Calculated properties

Formula & Space group & Method & Result \\
\hline
Cu₄Ti₁₁S₂₄ & R3̄, No. 148 & hybrid DFT (HSE06) & theoretical minimum direct band gap 0.74 eV; ρ_calc 3.53 g cm⁻³; energy relative to competing phases 49 meV atom⁻¹ \\
Rb3KSr3Bi(CO3)4SF3 & Pmm2 & HSE06 with spin-orbit coupling & CB-edge spin splitting Δc from HSE06 733 meV; HSE06 k-linear spin-splitting coefficient at the CBM 5.98 eV Å; Rashba contribution to the spin texture at the conduction band edge (HSE06) 9 %; uniaxial spin fraction at the CB edge (HSE06) 79 %; overall single-axis fraction of the CBM spin texture (HSE06) 79 %; valley splitting Δv of the valence band edge at the HSE06 level 0.000 meV \\